Calculated properties

compound  space group  functional  vibrational free energy (50 K) [meV/atom]  vibrational free energy (100 K) [meV/atom]  vibrational free energy (200 K) [meV/atom]  vibrational free energy (298 K) [meV/atom]  vibrational free energy (600 K) [meV/atom]  vibrational free energy (1000 K) [meV/atom]
Li2VBr4  Cmmm, #65  r2SCAN+U  27  22  -1  -34  -180  -433
ordered ZnSn0.5Ge0.5N2  I-4, #82  r2SCAN meta-GGA  72  70  61  46  -37  -202
Sr2GeSe2S2  Ama2, #40  r2SCAN+rVV10  30  25  4  -29  -170  -418
Sr6Co5O15  C2, #5  r2SCAN+U  64  62  53  36  -53  -226
CoAs2O4  P4_2/m, #84  r2SCAN+U  63  61  50  32  -61  -240
NaPb2IO6  P2_1/c, #14  r2SCAN meta-GGA  55  52  36  12  -98  -301
Cu2MgIn2S5  Cm, #8  r2SCAN meta-GGA  37  33  14  -14  -142  -371
Sr6Ga2RuO12  C2/m, #12  r2SCAN meta-GGA  53  51  39  19  -82  -274
zirconium nitride iodide  R-3m, #166  r2SCAN+rVV10  50  47  33  9  -102  -307
CdThMo3O12  P6_3/m, #176  r2SCAN meta-GGA  68  65  53  33  -65  -248
CoAlCr4S8  F-43m, #216  r2SCAN meta-GGA  48  47  36  16  -84  -275
ordered CuGa0.5Al0.5S2  I-4, #82  r2SCAN meta-GGA  43  40  25  1  -114  -325